Calculated properties

Sr3Te4O11 (P-1), conduction electrons / r2SCAN + SOC / thermoelectric power (TEP) at 900 K with doping of 1e+18 per cubic centimetre: -701 μV K⁻¹ / thermoelectric power (TEP) at 900 K with doping of 1e+19 per cubic centimetre: -502 μV K⁻¹ / thermoelectric power (TEP) at 900 K with doping of 1e+20 per cubic centimetre: -303 μV K⁻¹ / thermoelectric power (TEP) at 900 K with doping of 1e+21 per cubic centimetre: -102 μV K⁻¹
half-Heusler TaFeSb (F-43m) / r2SCAN + SOC (remark: The undoped crystal's own electrons and holes change the coefficient by 10 μV/K or more up to 10¹⁸ per cm³ at 900 K, and the second set's often at heavier doping and lower temperature too. Those values hang on the gap, and on giving electrons and holes the same relaxation time. HSE06 gives these bands a gap of 1.57 eV) / undoped thermopower S at 600 K with relaxation time inversely proportional to the DOS: -822 μV K⁻¹ / undoped thermopower S at 900 K with relaxation time inversely proportional to the DOS: -543 μV K⁻¹